crystal, case, functional, remark, trap depth Ec − Et (-/+) [eV]
F_O defect in a-In-Ga-O (In/Ga = 1/2), at an O position whose bonds measured 1.89 and 2.10 Å to Ga and 2.21 and 2.24 Å to In before the defect was created, HSE, a learned potential made the glass; not checked against measurements; one site in one model; includes a lasting rearrangement of the glass, -0.70